DFT results

Q: What does PBEsol on r2SCAN geometries give for vanadium diffusing by the vacancy mechanism in Nb4N3 [I4/mmm] (on Nb's site, paired with a vacancy of Nb)?
A: The m_V, lowest-energy state is 0 μB.